Computed values

| Compound | Functional | Bulk elastic modulus [GPa] |
|---|---|---|
| rock-salt PSc | optB88-vdW | 104 |